First-principles data

rhombohedral tantalum niobium titanium carbide TaNbTi2C3 (R3m) was studied in rev-vdW-DF2 (remark: doubtful: it includes the strain energy of another functional's geometry), where its E_f equals -0.75 eV atom⁻¹.